Relaxed structures from a DFT study of CH3 adsorbed on Ru/Si-terminated CsCl-type RuSi(110) precovered with 2.1 tmm per nm²

They can include metastable forms and reference structures, such as a clean host or a free molecule. Learned potentials proposed many of the starting structures, and made any amorphous part.

A slab (C9H15Ru32Si32), relaxed in rev-vdW-DF2 with the first 32 atoms held:
88
Lattice="10.1525 0 0 -3.3842 9.5719 0 0 0 22.5" pbc="T T F"
Ru 0.846 1.196 6
Si 3.384 1.196 6
Ru 5.922 1.196 6
Si 8.46 1.196 6
Si 0 3.59 6
Ru 2.538 3.59 6
Si 5.076 3.59 6
Ru 7.614 3.59 6
Ru -0.846 5.982 6
Si 1.692 5.982 6
Ru 4.23 5.982 6
Si 6.768 5.982 6
Si -1.692 8.375 6
Ru 0.846 8.375 6
Si 3.384 8.375 6
Ru 5.922 8.375 6
Si 0 0 8.072
Ru 2.538 0 8.072
Si 5.076 0 8.072
Ru 7.614 0 8.072
Ru -0.846 2.393 8.072
Si 1.692 2.393 8.072
Ru 4.23 2.393 8.072
Si 6.768 2.393 8.072
Si -1.692 4.786 8.072
Ru 0.846 4.786 8.072
Si 3.384 4.786 8.072
Ru 5.922 4.786 8.072
Ru -2.538 7.179 8.072
Si 0 7.179 8.072
Ru 2.538 7.179 8.072
Si 5.076 7.179 8.072
Ru 0.875 1.162 10.076
Ru 5.89 1.209 10.094
Si 8.46 1.196 10.143
Ru 2.572 3.577 10.092
Ru 7.572 3.604 10.075
Ru -0.869 6.011 10.091
Ru 4.219 5.994 10.117
Ru 5.945 8.349 10.094
Ru 0.861 8.368 10.118
Si 3.378 1.212 10.228
Si -0.003 3.586 10.162
Si 5.08 3.591 10.214
Si 1.681 5.968 10.178
Si 6.785 5.982 10.228
Si -1.692 8.38 10.214
Si 3.392 8.386 10.213
Ru 7.644 0.042 12.109
Ru 9.286 2.366 12.063
Ru 0.843 4.783 12.094
Ru 2.58 0.016 12.211
Ru 4.258 2.388 12.218
Si 3.393 4.766 12.196
Ru 5.924 4.83 12.211
Si -0.023 7.18 12.197
Si 5.041 7.228 12.164
Ru 7.6 7.203 12.218
Si 1.75 9.556 12.165
Si 0.024 0.02 12.26
Si 6.779 2.422 12.26
Ru 2.522 7.155 12.26
Si 1.585 2.427 12.546
Si -1.624 4.696 12.553
C 2.725 0.224 14.439
C 6.065 5.04 14.439
C 2.531 7.164 14.449
C 2.904 1.649 14.533
C 4.183 2.265 14.491
C 1.691 2.495 14.511
C -1.602 4.823 14.516
C 7.348 5.685 14.535
C 7.502 7.096 14.491
H 5.034 1.643 14.787
H 5.217 5.652 14.77
H 2.952 6.229 14.845
H 1.51 7.267 14.845
H 6.631 7.691 14.784
H 3.138 8.009 14.799
H 0.201 9.202 14.773
H -1.608 9.449 14.85
H 4.218 3.289 14.863
H 1.847 3.516 14.885
H 6.054 4.029 14.85
H -0.693 5.311 14.891
H -1.698 7.471 14.865
H 0.809 2.027 14.965
H 8.402 3.837 14.973

A slab (C9H15Ru32Si32), relaxed in rev-vdW-DF2 with the first 32 atoms held:
88
Lattice="10.1525 0 0 -3.3842 9.5719 0 0 0 22.5" pbc="T T F"
Ru 0.846 1.196 6
Si 3.384 1.196 6
Ru 5.922 1.196 6
Si 8.46 1.196 6
Si 0 3.59 6
Ru 2.538 3.59 6
Si 5.076 3.59 6
Ru 7.614 3.59 6
Ru -0.846 5.982 6
Si 1.692 5.982 6
Ru 4.23 5.982 6
Si 6.768 5.982 6
Si -1.692 8.375 6
Ru 0.846 8.375 6
Si 3.384 8.375 6
Ru 5.922 8.375 6
Si 0 0 8.072
Ru 2.538 0 8.072
Si 5.076 0 8.072
Ru 7.614 0 8.072
Ru -0.846 2.393 8.072
Si 1.692 2.393 8.072
Ru 4.23 2.393 8.072
Si 6.768 2.393 8.072
Si -1.692 4.786 8.072
Ru 0.846 4.786 8.072
Si 3.384 4.786 8.072
Ru 5.922 4.786 8.072
Ru -2.538 7.179 8.072
Si 0 7.179 8.072
Ru 2.538 7.179 8.072
Si 5.076 7.179 8.072
Ru 0.873 1.159 10.074
Ru 5.888 1.207 10.094
Si 8.459 1.194 10.142
Ru 2.572 3.577 10.088
Ru 7.571 3.603 10.076
Ru -0.871 6.008 10.092
Ru 4.217 5.993 10.118
Ru 5.943 8.347 10.094
Ru 0.859 8.367 10.118
Si 3.375 1.21 10.229
Si -0.003 3.583 10.162
Si 5.078 3.588 10.214
Si 1.68 5.965 10.179
Si 6.782 5.979 10.229
Si -1.694 8.377 10.214
Si 3.39 8.384 10.212
Ru 7.643 0.041 12.108
Ru 9.286 2.361 12.063
Ru 0.844 4.778 12.094
Ru 2.577 0.01 12.212
Ru 4.251 2.383 12.217
Si 3.389 4.761 12.198
Ru 5.919 4.825 12.211
Si -0.025 7.176 12.196
Si 5.038 7.226 12.165
Ru 7.595 7.199 12.218
Si 1.748 9.554 12.164
Si 0.023 0.018 12.26
Si 6.776 2.418 12.259
Ru 2.519 7.154 12.26
Si -1.627 4.692 12.543
Si 1.58 2.422 12.561
C 2.724 0.204 14.442
C 6.062 5.021 14.44
C 2.527 7.171 14.448
C 2.9 1.628 14.539
C 4.178 2.247 14.49
C 1.686 2.474 14.525
C -1.604 4.808 14.508
C 7.344 5.667 14.532
C 7.496 7.078 14.49
H 5.031 1.628 14.782
H 6.052 4.008 14.847
H 5.215 5.631 14.775
H 2.994 6.258 14.845
H 1.504 7.224 14.846
H 6.625 7.67 14.787
H 3.094 8.044 14.796
H 0.2 9.181 14.769
H 4.21 3.27 14.866
H 1.841 3.491 14.905
H -0.696 5.296 14.884
H -1.704 7.452 14.866
H -1.609 9.424 14.851
H 0.804 2.001 14.974
H 8.404 3.818 14.958

A slab (C9H15Ru32Si32), relaxed in rev-vdW-DF2 with the first 32 atoms held:
88
Lattice="10.1525 0 0 -3.3842 9.5719 0 0 0 22.5" pbc="T T F"
Ru 0.846 1.196 6
Si 3.384 1.196 6
Ru 5.922 1.196 6
Si 8.46 1.196 6
Si 0 3.59 6
Ru 2.538 3.59 6
Si 5.076 3.59 6
Ru 7.614 3.59 6
Ru -0.846 5.982 6
Si 1.692 5.982 6
Ru 4.23 5.982 6
Si 6.768 5.982 6
Si -1.692 8.375 6
Ru 0.846 8.375 6
Si 3.384 8.375 6
Ru 5.922 8.375 6
Si 0 0 8.072
Ru 2.538 0 8.072
Si 5.076 0 8.072
Ru 7.614 0 8.072
Ru -0.846 2.393 8.072
Si 1.692 2.393 8.072
Ru 4.23 2.393 8.072
Si 6.768 2.393 8.072
Si -1.692 4.786 8.072
Ru 0.846 4.786 8.072
Si 3.384 4.786 8.072
Ru 5.922 4.786 8.072
Ru -2.538 7.179 8.072
Si 0 7.179 8.072
Ru 2.538 7.179 8.072
Si 5.076 7.179 8.072
Ru 0.889 1.183 10.076
Ru 5.89 1.21 10.09
Si 0.002 3.592 10.142
Ru 2.572 3.579 10.094
Ru 7.587 3.626 10.075
Ru -0.868 6.011 10.094
Ru 4.216 5.991 10.118
Ru 5.946 8.349 10.089
Ru 0.859 8.366 10.118
Si 3.383 1.197 10.214
Si 8.464 1.202 10.162
Si 5.085 3.577 10.229
Si 1.686 5.974 10.212
Si 6.77 5.981 10.214
Si -1.707 8.379 10.228
Si 3.396 8.392 10.179
Ru 7.619 0.005 12.094
Ru -0.826 2.423 12.063
Ru 0.817 4.746 12.109
Si 5.071 0.024 12.197
Ru 4.208 2.403 12.217
Si 3.328 4.804 12.164
Ru 5.884 4.776 12.211
Si 0.036 7.132 12.164
Ru -2.523 7.162 12.218
Si 5.101 7.182 12.197
Ru -0.843 9.532 12.211
Si 1.684 2.367 12.259
Si 8.438 4.77 12.259
Ru 2.556 7.204 12.261
Si 10.088 0.094 12.551
Si 6.877 2.361 12.552
C 5.748 4.579 14.442
C 2.548 7.194 14.449
C -0.978 9.328 14.442
C 6.776 2.304 14.517
C 4.285 2.542 14.488
C 5.566 3.155 14.535
C -2.428 7.282 14.489
C -2.265 8.692 14.535
C 6.689 9.559 14.516
H 3.436 3.168 14.782
H 6.699 4.926 14.848
H 4.891 5.176 14.774
H 1.929 6.357 14.799
H -1.561 6.682 14.786
H 3.567 7.076 14.845
H 2.14 8.134 14.846
H -0.134 8.711 14.77
H 2.425 0.768 14.851
H 6.615 1.286 14.895
H 4.247 1.52 14.865
H 6.77 6.913 14.863
H 5.78 9.078 14.899
H 0.074 0.978 14.961
H 7.66 2.77 14.967

A slab (C9H15Ru32Si32), relaxed in rev-vdW-DF2 with the first 32 atoms held:
88
Lattice="10.1525 0 0 -3.3842 9.5719 0 0 0 22.5" pbc="T T F"
Ru 0.846 1.196 6
Si 3.384 1.196 6
Ru 5.922 1.196 6
Si 8.46 1.196 6
Si 0 3.59 6
Ru 2.538 3.59 6
Si 5.076 3.59 6
Ru 7.614 3.59 6
Ru -0.846 5.982 6
Si 1.692 5.982 6
Ru 4.23 5.982 6
Si 6.768 5.982 6
Si -1.692 8.375 6
Ru 0.846 8.375 6
Si 3.384 8.375 6
Ru 5.922 8.375 6
Si 0 0 8.072
Ru 2.538 0 8.072
Si 5.076 0 8.072
Ru 7.614 0 8.072
Ru -0.846 2.393 8.072
Si 1.692 2.393 8.072
Ru 4.23 2.393 8.072
Si 6.768 2.393 8.072
Si -1.692 4.786 8.072
Ru 0.846 4.786 8.072
Si 3.384 4.786 8.072
Ru 5.922 4.786 8.072
Ru -2.538 7.179 8.072
Si 0 7.179 8.072
Ru 2.538 7.179 8.072
Si 5.076 7.179 8.072
Ru 0.895 1.162 10.095
Ru 5.883 1.224 10.091
Si -0.016 3.591 10.147
Ru 2.561 3.577 10.083
Ru 7.606 3.626 10.063
Ru -0.891 6.013 10.097
Ru 4.229 5.981 10.111
Ru 0.883 8.383 10.076
Ru 5.939 8.364 10.084
Si 3.386 1.183 10.22
Si 8.424 1.224 10.17
Si 5.09 3.561 10.234
Si 1.639 5.993 10.225
Si 6.77 5.983 10.225
Si -1.665 8.339 10.244
Si 3.374 8.386 10.175
Ru 7.598 0.005 12.094
Si 10.12 0.059 12.134
Ru -0.827 2.395 12.094
Ru 0.801 4.735 12.107
Si 3.327 4.794 12.131
Ru 4.162 2.413 12.229
Ru 5.924 4.724 12.211
Si 8.436 4.78 12.236
Si 5.053 7.141 12.195
Ru 2.572 7.175 12.245
Ru -0.808 9.471 12.217
Si 1.673 9.565 12.185
Si 1.663 2.34 12.291
Ru 7.516 7.241 12.254
Si 6.885 2.322 12.691
Si 0.067 7.025 12.813
C 5.688 4.572 14.427
C 2.819 7.183 14.433
C -1.157 9.361 14.401
C 4.094 2.644 14.506
C 7.239 7.585 14.534
C 6.584 2.26 14.617
C 5.409 3.162 14.562
C -1.564 7.976 14.552
H 1.468 0.521 14.704
H 3.283 3.341 14.739
H 4.874 5.233 14.745
C -0.453 6.988 14.675
H 6.488 8.362 14.699
H 2.345 6.28 14.842
H 3.867 7.21 14.762
H 2.325 8.072 14.848
H 3.953 1.643 14.908
H 6.653 4.848 14.858
H 6.988 6.612 14.946
H -0.189 9.556 14.872
H 6.36 1.241 14.958
H -0.789 5.983 14.964
H 7.439 2.683 15.159
H 0.33 7.337 15.361

A slab (C9H15Ru32Si32), relaxed in rev-vdW-DF2 with the first 32 atoms held:
88
Lattice="10.1525 0 0 -3.3842 9.5719 0 0 0 22.5" pbc="T T F"
Ru 0.846 1.196 6
Si 3.384 1.196 6
Ru 5.922 1.196 6
Si 8.46 1.196 6
Si 0 3.59 6
Ru 2.538 3.59 6
Si 5.076 3.59 6
Ru 7.614 3.59 6
Ru -0.846 5.982 6
Si 1.692 5.982 6
Ru 4.23 5.982 6
Si 6.768 5.982 6
Si -1.692 8.375 6
Ru 0.846 8.375 6
Si 3.384 8.375 6
Ru 5.922 8.375 6
Si 0 0 8.072
Ru 2.538 0 8.072
Si 5.076 0 8.072
Ru 7.614 0 8.072
Ru -0.846 2.393 8.072
Si 1.692 2.393 8.072
Ru 4.23 2.393 8.072
Si 6.768 2.393 8.072
Si -1.692 4.786 8.072
Ru 0.846 4.786 8.072
Si 3.384 4.786 8.072
Ru 5.922 4.786 8.072
Ru -2.538 7.179 8.072
Si 0 7.179 8.072
Ru 2.538 7.179 8.072
Si 5.076 7.179 8.072
Ru 0.83 1.173 10.027
Ru 2.554 3.613 10.028
Ru 5.956 1.176 10.108
Ru 7.583 3.612 10.113
Ru -0.879 6.006 10.113
Ru 4.229 5.984 10.119
Ru 0.876 8.352 10.11
Ru 5.921 8.376 10.119
Si 3.361 1.214 10.159
Si 8.471 1.213 10.169
Si 0.024 3.573 10.16
Si 5.066 3.574 10.168
Si 1.68 5.967 10.168
Si -1.681 8.392 10.169
Si 3.379 8.379 10.249
Si 6.771 5.981 10.251
Ru 2.509 0.047 12.087
Ru -0.791 2.377 12.089
Ru 4.18 2.404 12.086
Ru 0.877 4.74 12.089
Si 5.075 7.181 12.111
Ru 7.634 0.014 12.228
Si 6.767 2.393 12.18
Ru 5.897 4.776 12.228
Ru -2.537 7.208 12.228
Si -0.001 7.182 12.179
Ru 2.533 7.154 12.228
Si 0.022 0.033 12.255
Si 3.359 4.751 12.255
Si 5.007 0.047 12.426
Si -1.626 4.736 12.417
Si 1.695 2.403 12.817
C 4.975 0.066 14.423
C -1.597 4.725 14.412
C 6.057 4.955 14.464
C 7.349 5.582 14.491
C 7.51 7.008 14.468
C 2.641 7.359 14.467
C 2.799 8.786 14.497
C 4.09 9.415 14.467
C 1.698 2.38 14.748
H 5.11 1.078 14.823
H 8.412 3.715 14.815
H -0.687 5.192 14.81
H 5.229 5.58 14.812
H 3.508 6.788 14.812
H 6.645 7.581 14.816
H 4.919 8.79 14.813
H 0.683 9.166 14.819
H 7.511 0.86 14.867
H 6.02 3.938 14.867
H 1.696 6.981 14.867
H -1.695 7.382 14.865
H 1.865 1.355 15.119
H 0.737 2.739 15.149
H 2.502 3.027 15.134
